LiNbO3-type MgSnO3 by DFT (r2SCAN) → theoretical derivative of the energy gap with respect to ln V -7.98 eV, pressure coefficient of the energy gap (dE_g/dp) 45.5 meV per GPa, theoretical direct-gap volume deformation potential a_V -8.02 eV
Ca3Al3SbSi2O14 [P321], interstitial H atom (H_i) by r²SCAN, against HSE06's band edges → donor ionization energy 1.34 eV, trap depth of the deepest defect level, relative to the nearest band edge 1.34 eV, acceptor ionization energy 4.66 eV, formation energy of interstitial H⁺ with the Fermi level at the valence band maximum (H2 gas reference) -2.51 eV
Ni3AlO6 [P-3m1] by DFT (r2SCAN) → formation enthalpy -1.6 eV/atom
inverse spinel MgAl2O4 [P4122], (110) surface by DFT (r2SCAN) → ionization potential 6.4 eV
V2TcOs [Fm-3m] by DFT (r2SCAN) → highest magnetic moment on any atom 0.44 μ_B, net magnetization 0.13 T, absolute DOS spin polarization at E_F 59 %, energy gain of the FM state over the most stable alternative spin configuration 5 meV per magnetic atom
Sc2S [P4/nmm], (110) surface by DFT (PBEsol) → work function 3.2 eV
NiVTe2 [Pmna] by r²SCAN+rVV10, by a search for non-collinear orders → net magnetisation with non-collinear spins allowed 0.00 μB per formula unit
Be2PbSiP4 [I-4] by r²SCAN+rVV10 → density 4.22 g/cc, E_hull (compound itself excluded from the hull) 130 meV per atom, atomisation energy per atom 3.99 eV/atom